Simulation summary

Formula, System, Theory, Remark, Shortest bond length Mo-Mo [Å], Longest bond length Mo-Mo [Å], Bond length Mo-B (to the adsorbate) [Å]
bare (110)-oriented molybdenum surface, "surface Mo atom (bonded to 10 Mo, and to B of the adsorbate; level with the adsorbate-free surface's top heavy atom) beside the adsorbed product of the step BH3 → BH2* + H*, coverage 0.89 per nm²", r2SCAN+rVV10, the product may have lower forms, 2.66, 3.16, 2.67